Calculated properties

crystal  space group  system  theory  remark  result
the aqueous equilibrium [Sn(C2H4NO2)(OH)3(H2O)] ⇌ [Sn(C2H4NO2)(OH)4]⁻ + H⁺  -  ligand, in any protonation state: glycinate  ωB97M-V/SMD//B3LYP-D4 with no outer waters and a literature proton hydration energy  this method missed its lab check; the method's mean absolute error on like measurements is 4.1 log units  pKa at 25 °C 3.5; standard Gibbs energy of reaction at 25 °C 20.0 kJ/mol
zinc blende InP  #216  Se dopant on a P site adjacent to a P-on-In antisite defect, in its lowest form at each charge  DD-r2SCAN  the pair may not be bound  transition level above valence band (+2/+1) 0.24 eV; pressure coefficient of the transition level's height above the valence band (+2/+1) -2 meV/GPa; pressure coefficient of the transition level's depth below the conduction band (+2/+1) 90 meV/GPa
the reaction CH3CH2OH* → CH2CH2OH* + H* on Ru(0001) precovered with 3.1 Me-amd per nm²  -  1.59 nm² cell, Me-amd: N,N'-dimethylacetamidinate  harmonic transition-state theory on RPBE//rev-vdW-DF2  the reactant is unbound in this method, so this means little  log10 of the forward rate constant in s⁻¹ (200 °C) -6.2; log10 of the forward rate constant in s⁻¹ (300 °C) -3.1; log10 of the forward rate constant in s⁻¹ (400 °C) -0.9
elementary step HI_ad → H_ad + I_ad on the Mo(110) surface in the presence of 2.9 coadsorbed (CH3)3CN per nm²  -  1.75 nm² cell  rev-vdW-DF2  this method missed its lab check on clean surfaces' barriers; any barrier to entering the layer is left out; the saddle is mainly another motion than the bond's breaking  energy of the transition state relative to the gas-phase reactant -0.55 eV
amorphous InGaZnO4 with a low mass density of 5.53 g cm⁻³  -  O atom (bonded to 1 In, 1 Ga and 1 Zn; 3.07 Å from the defect) at interstitial H (charge +1; as a hydroxyl; nearest metals Ga at 2.3 Å, Zn at 2.3 Å, Zn at 2.7 Å, Ga at 2.8 Å and In at 3.0 Å)  r²SCAN  not checked against measurements; a learned potential made the glass; without the cell's charged background, about 0.2 eV higher per unit of positive charge; with the core hole its sign may differ  initial-state O 1s binding-energy shift (relative to its element's mean in the defect-free film) 0.34 eV; initial-state O 1s binding-energy shift (relative to the same atom without the defect) -0.07 eV
the gas-phase abstraction SiH2Cl2 + Br → SiHCl2 + HBr  -  -  ωB97X-D3(BJ)  -  Br-H distance (new bond in the second product) 1.42 Å; Br-H Mayer bond order (new bond in the second product) 0.99; Hirshfeld charge on the Br in the second product -0.10 e
In_i point defect near the interface of a-Al2O3 on a-InGaZn4O7  -  0.7 Å into the amorphous InGaZn4O7 from interface 2, bonded to 5 O at charge +3, bonded to 5 O at charge +1  HISS  one site in one model; the glass itself may hold the carrier; includes a wider rearrangement of the stack; the defect moves or rebonds away from this site; not converged with the cell's size; the same calculation in HSE06 missed its lab check  transition level above valence band of amorphous InGaZn4O7 (+3/+1) 3.40 eV
hydroxylated wurtzite ZnO(0001), with 5.6 bridging OH per nm²  -  ordered monolayer of the aminosilane C12H29NSi (O-H* + R-SiMe2(NMe2) → O-SiMe2R* + HNMe2, R = octyl), 2.77 molecules per nm², 1 per cell  rev-vdW-DF2  this kind of calculation missed its lab check; the polar slab has an unscreened field; such tilts were far too large  tilt of the tails from the surface normal 59 degrees
Ge(111) with one H atom bonded to every first-layer Ge atom  -  reaction Ge-H* + TiCl4 → Ge-TiCl3* + HCl (ligand exchange on a hydrogen-ended surface), 1.25 nm² cell  rev-vdW-DF2//r2SCAN+rVV10  not checked against measurements  activation barrier (from the adsorbed state) 1.56 eV; transition-state energy (relative to the separated reactants) 1.27 eV; reverse barrier (from the adsorbed products) 0.62 eV; overall barrier (largest rise from any state to a later one, desorption included) 1.56 eV
cubic diamond (C)  -  Au on a lattice site, charge -2, spin 1/2, about Cs symmetry, nucleus: C with 4 C at 1.52 to 1.55 Å, 2.32 Å from the atom with the most spin  r2SCAN on HSE06 geometries  in a test radical the isotropic part was over 25% off the all-electron value  isotropic ¹³C hyperfine coupling a 31.9 MHz; axial ¹³C hyperfine coupling b (A∥ = a + 2b) 2.82 MHz
one F atom on free-standing monolayer 1H-WS2 with two S vacancies, one in each face and as close as they can be  -  where it lands  rev-vdW-DF2 on r2SCAN+rVV10 geometries  -  net spin moment 1 μB
homogeneous gas-phase protolytic reaction between Pt(CH3)2(CO)2 and HBr producing Pt(CH3)Br(CO)2 and CH4  -  -  ωB97X-D3(BJ)  -  Pt-C distance (reacting bond in the first reactant) 2.09 Å; Pt-C Mayer bond order (reacting bond in the first reactant) 0.88; Hirshfeld charge on the Pt in the first reactant 0.27 e; H-Br distance (reacting bond in the second reactant) 1.42 Å; H-Br Mayer bond order (reacting bond in the second reactant) 0.99